crystal  case  method  remark  result
SiH2OC(CH3)(CHC(CH3)(O)) on CoSi2(111) terminated by silicon  -  optB88-vdW//rev-vdW-DF2  the same calculation in rev-vdW-DF2 missed its lab check  formation energy with CH4(g), H2O(g), SiH4(g) and H2(g) as reference species 3.23 eV
amorphous InGaZnO4 quenched at 270 K/ps  In atom (with a share of the trapped electrons; neighbours O at 2.06, 2.42 and 2.43 Å; nearest metal Zn at 3.14 Å; 2.84 Å from the defect) at interstitial H (charge -1; as a hydroxyl; nearest metals In at 2.6 Å, In at 2.7 Å, Ga at 2.8 Å, In at 2.8 Å and In at 3.0 Å)  r²SCAN  not checked against measurements; a learned potential made the glass; metals trap two of the electrons, and in HSE06 such forms are almost never as stable as charge +1; includes a lasting rearrangement of the glass; without the cell's charged background, about 0.2 eV higher per unit of positive charge; with the core hole its sign may differ  initial-state In 1s core-level binding energy shift relative to the In average in the defect-free film 0.19 eV; initial-state chemical shift of the In 1s XPS binding energy from the same atom's defect-free value 0.17 eV
CHCCH/Ir(111)  -  rev-vdW-DF2  -  minimum adsorbate–surface C–Ir distance 2.06 angstrom; d(C–H) in the adsorbate 1.09 angstrom; longest C-C bond length in the adsorbate 1.40 angstrom
Cl/Ge(001)-(2×1), Cl-covered everywhere but the reaction site  reaction PH3(g) → PH2* + H* (dissociative adsorption) at the two atoms of one dimer (bare Ge and bare Ge), 2.56 nm² cell  HSE06-D3(BJ)//r²SCAN+rVV10 with a ωB97M-V cluster correction  not checked against measurements  E_ads before reaction (negative = bound) -1.52 eV; reaction energy with the separated reactants as the zero of energy, to the product -1.81 eV
third transition state in the aqueous cleavage of the Si-O bond of SiF3-OSiF3 (a cluster model of SiO2) by F⁻  3 further explicit waters, etchant at 1 mol/L, associative path; at this point: Si-O breaks and 3 H transfers  B3LYP-D4/C-PCM  -  Si–O_LG distance (LG: leaving group) 2.036 angstrom; imaginary frequency (absolute value) 224 cm^-1
Ir 4-mer on Si(111) with a complete CH3 termination of one CH3 on every top Si atom  lowest form found, unreacted with the surface  PBEsol  the same calculation in r2SCAN+rVV10 missed its lab check; rests on an intact structure that is metastable against reacting with the surface  E_frag (2 + 2 atoms, fragments adsorbed) 5.52 eV
the reaction CNC(CH2)NC* → CH2CNC* + CN* on Co(0001)  -  rev-vdW-DF2  not checked against measurements  reaction energy E_rxn, non-interacting separate adsorbates 0.28 eV
(111) surface of cubic bixbyite Y2O3, initially clean, following adsorption of 3.1 HF nm⁻²  1.94 nm² cell  r²SCAN+rVV10  from a provisional projection  mean ICOHP of the intact Y–O back bonds before modification, for surface Y bonded to 1 F of the added atoms -3.81 eV; mean ICOHP of the intact Y–O back bonds after modification, for surface Y bonded to 1 added F -3.43 eV